* (11-20)-oriented PbCdSeTe surface [R3m], 6.5 Å film: PET-MAD-S 1.6 (machine-learned potential) surface formation energy 0.25 J m⁻²
* iron (Fe) [Fm-3m], (001) facet, 8.5 Å film: DFT-r2SCAN (remark: doubtful: it includes the strain energy of another functional's geometry) surface formation energy 3.78 J m⁻² [measured: Fe (δ, Im-3m): mean surface energy = 1.91 J/m² (at melting point, in argon, zero creep)]
* vanadium dioxide(R), (001) facet, 4.3 Å film: SevenNet-l3i5 (machine-learned potential) surface formation energy 1.49 J m⁻²
* silver cobalt oxide (AgCoO2) [R-3m], (11-20) facet, 4.3 Å film: DFT-r2SCAN surface formation energy 1.77 J m⁻²
* (11-20)-oriented ordered Mg0.25Zn0.75S0.5Se0.5 surface [P3m1], 4.0 Å film: MACE-MPA-0 (machine-learned potential) surface formation energy 0.25 J m⁻²
* (0001)-oriented 4H-elemental silver surface [P6_3/mmc], 4.7 Å film: DFT-r2SCAN surface formation energy 0.91 J m⁻² [measured: Ag (Fm-3m): mean surface energy = 1.14 J/m²]
* titanium orthosilicate (TiSiO4) [P2/c], (001) facet, 4.5 Å film: SevenNet-0+D3(BJ) (machine-learned potential) surface formation energy 1.39 J m⁻²
* (010)-oriented Ge2N2O surface [Cmc2_1], 5.8 Å film: DFT (LDA) (remark: doubtful: it includes the strain energy of another functional's geometry) surface formation energy 1.75 J m⁻²
* zinc germanium nitride (ZnGeN2) [R3m], (11-20) facet, 6.4 Å film: DFT (LDA) (remark: doubtful: it includes the strain energy of another functional's geometry) surface formation energy 1.47 J m⁻²
* (11-20)-oriented GaAl3As3Bi surface [R3m], 6.2 Å film: PET-OMat-S (machine-learned potential) surface formation energy 0.52 J m⁻²
* PtCuAl3 intermetallic [P3m1], (11-20) facet, 6.4 Å film: DFT (LDA) (remark: doubtful: it includes the strain energy of another functional's geometry) surface formation energy 1.61 J m⁻²
* SnS2 [Fd-3m], (001) surface, 5.3 Å film: PET-MAD-S 1.6 (machine-learned potential) surface formation energy 0.39 J m⁻²
* (11-20)-oriented ZrSiC2 surface [P6_3mc], 8.2 Å film: DFT-PBEsol (remark: doubtful: the cells may differ in a second way, such as a distortion that only some of them made, so their differences needn't come from the stated change) surface formation energy 1.22 J m⁻²
* (100)-oriented WGeSi surface [I4mm], 6.6 Å film: DFT-PBE surface formation energy 2.27 J m⁻²
* (11-20)-oriented ordered Ga0.5Al0.5As surface [P3m1], 8.0 Å film: SevenNet-l3i5 (machine-learned potential) surface formation energy 0.57 J m⁻²
* CSi3 [R3m], (11-20) surface, 6.8 Å film: PET-OMat-S (machine-learned potential) surface formation energy 0.92 J m⁻²